First-principles data

Calculations on Al$_{\mathrm{Ge}}$ in orthorhombic GeS (doped with 25% aluminum) with rev-vdW-DF2 yield an a of 9.517 Å, a unit-cell parameter b of 3.580 Å, a c-axis lattice parameter of 4.766 Å and an average nearest-neighbor distance at the 3-coordinate dopant site of 2.378 Å.
Calculations on a (0001) thin film of Ni$_{2}$Fe$_{3}$ (parent-cubic {111} orientation, with a thickness of about 8 Å) with PBE yield an a of 4.040 Å, an average nearest-neighbor distance ⟨d$_{NN}$⟩ of 2.350 Å and a vertical height h between the lowest and highest atoms of 7.085 Å.
With PBE, we obtain for Ru$_{\mathrm{Ga}}$ in β-GaCo (1/16 substitution) an a of 2.892 Å, an average nearest-neighbor distance at the 8-coordinate dopant site of 2.531 Å and a volumetric strain based on volume per atom of 1.015 %.
With PBE+D3(BJ), we obtain for Ga$_{5}$InSe$_{4}$S$_{2}$ (No. 8) an a of 16.03 Å, a unit-cell parameter b of 3.766 Å, a c-axis lattice parameter of 11.82 Å, a density of 4.786 g cm⁻³, an average nearest-neighbor distance ⟨d$_{NN}$⟩ of 2.432 Å and a β angle of the conventional unit cell of 124.9 deg.
With PBE+D3(BJ), we obtain for Sn$_{\mathrm{Ga}}$ (site 1 of 3) in ordered In$_{0.25}$Ga$_{0.75}$S (No. 156) (1/12 substitution) an a of 3.698 Å, a c-axis lattice parameter of 15.68 Å, an average nearest-neighbor distance at the 4-coordinate dopant site of 2.601 Å and a volumetric strain based on volume per atom of 1.784 %.
With r2SCAN, we obtain for Cu substituting for Ni in Co3NiSi8 (Pm-3m) (1 in 4) an a of 5.330 Å, an average nearest-neighbor distance at the 8-coordinate dopant site of 2.373 Å and a volumetric strain based on volume per atom of 0.426 %.
Calculations on P$_{\mathrm{Se}}$ (site 5 of 5) in Hg$_{2}$Cd$_{4}$SSe$_{5}$ (No. 156) (1/15 substitution) with r2SCAN yield an a of 4.309 Å, a c-axis lattice parameter of 21.18 Å, an average nearest-neighbor distance at the 4-coordinate dopant site of 2.494 Å and a volumetric strain based on volume per atom of -0.759 %.
With PBE+D3(BJ), we obtain for Bi substituting for S (site 1 of 3) in SnTi2S6 (P-3m1) (16.7% Bi) an a of 3.489 Å, a c-axis lattice parameter of 17.93 Å, an average nearest-neighbor distance at the 3-coordinate dopant site of 3.041 Å and a volumetric strain based on volume per atom of 6.329 %.
With PBE+D3(BJ), we obtain for Sb4Se3S3 (Pmn21) an a of 3.916 Å, a unit-cell parameter b of 11.48 Å, a c-axis lattice parameter of 11.13 Å, a density of 5.442 g cm⁻³, an average nearest-neighbor distance ⟨d$_{NN}$⟩ of 2.601 Å and an average spacing between neighboring layers of 5.739 Å.
With r2SCAN, we obtain for Pb$_{\mathrm{In}}$ (site 1 of 3) in ordered In$_{0.75}$Ga$_{0.25}$P (No. 160) (1/12 substitution) an a of 4.118 Å, a c-axis lattice parameter of 40.43 Å, an average nearest-neighbor distance at the 4-coordinate dopant site of 2.663 Å and a volumetric strain based on volume per atom of 1.567 %.
Calculations on CdZn2SeTe2 (P3m1) with PBEsol yield an a of 4.273 Å, a c-axis lattice parameter of 10.56 Å, a density of 5.742 g cm⁻³, an average nearest-neighbor distance ⟨d$_{NN}$⟩ of 2.568 Å and a shortest interatomic contact of 2.441 Å.
With PBE, we obtain for S$_{\mathrm{P}}$ (site 1 of 4) in ordered AlP$_{0.8}$As$_{0.2}$ (No. 160) (1/12 substitution) an a of 3.924 Å, a c-axis lattice parameter of 48.02 Å, an average nearest-neighbor distance at the 4-coordinate dopant site of 2.457 Å and a volumetric strain based on volume per atom of -0.273 %.